Calculations on Ti2Ru2CoCuAl2 in P-4m2 with PBEsol yield a lowest optical phonon at the zone centre (negative if imaginary) of 144.1 cm⁻¹.

With PBEsol, we obtain for WAlO4 in C2/m (+1% biaxial strain in the (100) plane) (remark: doubtful) a hole mass (harmonic mean over directions) of 5.606 m_e.

Calculations on PtB in I4/mmm (+1.8% shear strain between [110] and [001]) with HSE06 yield a density of states within about 0.2 eV of the Fermi level of 0.072 states/eV per atom.

With HSE06+D3, we obtain for Sn3Pt2S7Se3 in P3m1 a calculated smallest direct gap of 1.686 eV.

Calculations on C16H10HgN4O2 in P-1 (at 1.5 gigapascals) with r2SCANh yield a calculated band gap of 2.46 eV.

Calculations on Ag5S2Cl in C2/m with mTASK yield a calculated band gap of 1.93 eV.

Calculations on InAl3PAs3 in Pmm2 (uniaxial [001] strain of -0.8%) with MACE-MPA-0+D3(BJ) (machine-learned potential) yield an energy relative to the unstrained cell of 0.240 meV/atom and a uniaxial stress, positive in tension of -0.405 GPa.

With PBEsol, we obtain for a two-dimensional crystal of GaB3N2P2 (uniaxially strained in-plane by -1%, normal to a shortest lattice vector) an ionization potential of 5.17 eV.

Calculations on PtNi2CuTi4 in P4mm with MACE-MPA-0 (machine-learned potential) yield a shear modulus (Hill average) of 37.55 GPa, a Young's modulus (Hill average) of 103.4 GPa, an elastic constant C11 of 156.3 GPa, an elastic constant C12 of 112.6 GPa, an elastic constant C13 of 142.1 GPa and an elastic constant C33 of 204.3 GPa.

With LDA, we obtain for MgFe2B2 in I4/mmm (remark: not the ground state) a net magnetic moment of 0.40 μB per atom.

Calculations on WTe2 in P63mc with r2SCAN+rVV10 yield a density of 9.504 g/cm³, a mean distance to the nearest neighbour of 2.736 Å, a lattice constant a of 3.527 Å, a lattice constant c of 14.24 Å and a mean distance from the W site to its 6 nearest neighbours of 2.736 Å. When WTe2 (orthorhombic, Pmn21) is measured, the density is 9.43 g/cm³ (298 K).

With PET-OMat-S (machine-learned potential), we obtain for Co2AuSn in P4/mmm (ε_biax = +2% in the (100) plane) a volume of 15.0 Å³ per atom.